compound & space group & functional & high-frequency dielectric constant ε$_∞$ (r2SCAN) \\
\hline
Mg$_2$ZnI$_6$ & No. 162 & r2SCAN & 4.35 \\
CuPN$_2$ & No. 122 & r2SCAN & 5.99 \\
AgCdInS$_3$ & No. 1 & r2SCAN & 6.33 \\
CsGaS$_2$-mC16 & - & r2SCAN & 3.67 \\